Calculated properties

Q: What does PBEsol give for Ga4NPAs2 (I-4, No. 82)?
A: The directionally averaged hole effective mass (harmonic mean) is 0.159 m₀.

Task: estimate the r²SCAN result for a two-dimensional crystal of Sn3GeS8.
Answer: directionally averaged hole effective mass (harmonic mean) 0.434 m₀

Q: What does PBEsol give for Cu2ScAlO4 (C2/m) (remark: doubtful)?
A: The directionally averaged hole effective mass (harmonic mean) is 5.450 m₀.

Q: What does PBEsol give for CdZnTeSe (R3m, No. 160) (+2.4% shear strain between [1-100] and [0001])?
A: The directionally averaged hole effective mass (harmonic mean) is 0.161 m₀, the strain energy is 0.800 meV per atom and the tangential stress is 0.388 GPa.